{"compound": "Ir3FeO8", "space_group": "Immm", "method": "r2SCAN", "ρ_calc [g/cm^3]": 9.97, "ΔE vs. competing phases [meV/atom]": -1, "energy of cohesion [eV per atom]": 5.14, "density of states at the Fermi level [per eV per atom]": 0.32}
{"compound": "B19 IrW", "method": "r2SCAN", "ρ_calc [g/cm^3]": 20.99, "ΔE vs. competing phases [meV/atom]": -26, "energy of cohesion [eV per atom]": 7.85, "density of states at the Fermi level [per eV per atom]": 0.59}
{"compound": "SrCsP", "space_group": "P4/nmm", "method": "r2SCAN", "ρ_calc [g/cm^3]": 3.57, "ΔE vs. competing phases [meV/atom]": -63, "energy of cohesion [eV per atom]": 2.87}
{"compound": "Cu6Pd12Sb", "space_group": "R-3", "method": "r2SCAN", "ρ_calc [g/cm^3]": 10.95, "ΔE vs. competing phases [meV/atom]": 32, "energy of cohesion [eV per atom]": 4.10, "density of states at the Fermi level [per eV per atom]": 0.59}